Simulation summary

At the rev-vdW-DF2 level, MoTe8Ti2W in P-6m2, hexagonal (+1.6% [1-100] uniaxial strain, lateral dimensions fixed) shows a density of states within about 0.4 eV of the Fermi level of 0.409 states/eV per atom, an energy relative to the unstrained cell of 1.825 meV/atom and a uniaxial stress, positive in tension of 1.529 GPa.